{"formula": "Sn2WF8", "sg": "C2/m, #12", "xc": "r2SCAN+U+rVV10", "mean spins with what they induce (W) [μB]": 2}
{"formula": "CaCu(AsO4)(OH) (calcium copper arsenate hydroxide)", "sg": "P2_12_12_1, #19", "xc": "r2SCAN+U", "mean spins with what they induce (Cu) [μB]": 1}
{"formula": "AgRuTeO6", "sg": "P-31c, #163", "xc": "r2SCAN", "mean spins with what they induce (Ru) [μB]": 2.79}
{"formula": "Mg2Mn(PO4)2", "sg": "P2_1/c, #14", "xc": "r2SCAN+U", "mean spins with what they induce (Mn) [μB]": 5}
{"formula": "CoAl4B2O10", "sg": "P2_1/c, #14", "xc": "r2SCAN+U", "mean spins with what they induce (Co) [μB]": 3}
{"formula": "RhF4 (rhodium tetrafluoride)", "sg": "P2_1/c, #14", "xc": "r2SCAN+rVV10", "mean spins with what they induce (Rh) [μB]": 1}
{"formula": "Cu2CoCl4", "sg": "I-42m, #121", "xc": "r2SCAN+U", "mean spins with what they induce (Co) [μB]": 3}
{"formula": "Tl2Ni(H2P2O7)2·2H2O", "sg": "P-1, #2", "xc": "r2SCAN+U+rVV10", "mean spins with what they induce (Ni) [μB]": 2}
{"formula": "Na3GdMn3O3(AsO4)3", "sg": "P6_3/m, #176", "xc": "r2SCAN+U", "mean spins with what they induce (Gd) [μB]": 7, "mean spins with what they induce (Mn) [μB]": 4}
{"formula": "Sr2La2Cr3MoO12", "sg": "C2/m, #12", "xc": "r2SCAN", "mean spins with what they induce (Mo) [μB]": 0.83}
{"formula": "La3AlVS7", "sg": "P63", "xc": "r2SCAN", "mean spins with what they induce (V) [μB]": 2.84}
{"formula": "YTi2In4", "sg": "I4/mmm", "xc": "r2SCAN", "mean spins with what they induce (Ti) [μB]": 1.07}
{"formula": "CrRuO4", "sg": "Cmmm, #65", "xc": "r2SCAN", "mean spins with what they induce (Cr) [μB]": 2.24, "mean spins with what they induce (Ru) [μB]": 2.09}
{"formula": "KNaMnBr4", "sg": "P2_1/m, #11", "xc": "r2SCAN+U+rVV10", "mean spins with what they induce (Mn) [μB]": 5}
{"formula": "CaCuO2", "sg": "Cmcm, #63", "xc": "r2SCAN", "mean spins with what they induce (Cu) [μB]": 0.64}
{"formula": "Na3TiCl6 (sodium hexachlorotitanate(III))", "sg": "P2_1/c, #14", "xc": "r2SCAN+U", "mean spins with what they induce (Ti) [μB]": 1}
{"formula": "BaLaNiO4", "sg": "I4mm", "xc": "r2SCAN", "mean spins with what they induce (Ni) [μB]": 1}
{"formula": "LaTiPt2Zn", "sg": "I-4m2", "xc": "r2SCAN", "mean spins with what they induce (Ti) [μB]": 0.52}
{"formula": "Cs2RuCl4F2", "sg": "I4/mmm, #139", "xc": "r2SCAN+rVV10", "mean spins with what they induce (Ru) [μB]": 2}
{"formula": "AcFeN3", "sg": "C2/m, #12", "xc": "r2SCAN", "mean spins with what they induce (Fe) [μB]": 1.13}
{"formula": "CsNa2MnO4", "sg": "I-42m, #121", "xc": "r2SCAN+U", "mean spins with what they induce (Mn) [μB]": 2}
{"formula": "Zn3CoO4", "sg": "Pmn2_1, #31", "xc": "r2SCAN+U", "mean spins with what they induce (Co) [μB]": 3}
{"formula": "MnFe", "sg": "Pmma", "xc": "r2SCAN", "mean spins with what they induce (Mn) [μB]": 3.64, "mean spins with what they induce (Fe) [μB]": 2.74}
{"formula": "WO(PO4)", "sg": "Pna21", "xc": "r2SCAN+U", "mean spins with what they induce (W) [μB]": 1}